LDA on r2SCAN+rVV10 geometries gives a (100) slab of the tetragonal P42/nmc polymorph of HfO$_2$ between short-circuited Pt(110) capacitor plates (single-domain abrupt model, 8 cation planes, clamped to the polar phase's lattice, pseudocubic indices, fourfold axis in-plane along the polar phase's long axis, fcc Pt strained to the film) (remark: not checked against measurements; the electrode is strained by up to 6.2%; the film didn't stay uniform, so its phase and any polarization are only the starting ones; an electrode reconstructed; an electrode reconstructed in the reference capacitor) an energy relative to the same capacitor with a polar film of 53 meV per formula unit.
RPBE on r2SCAN+rVV10 geometries predicts that a shorted capacitor of tetragonal (P42/nmc) Hf0.5Zr0.5O2 (100) between RuAl(110) electrodes (8 cation planes thick, ordered alloy, clamped to the polar phase's lattice, pseudocubic indices, fourfold axis in the plane along the polar phase's long axis, CsCl-type RuAl strained to fit the film, abrupt single-domain model) (remark: not checked against measurements) has an energy relative to the same capacitor with a polar film of 66 meV per formula unit and a part of the energy relative to the polar capacitor that comes from the two interfaces and the field of 0.02 J/m².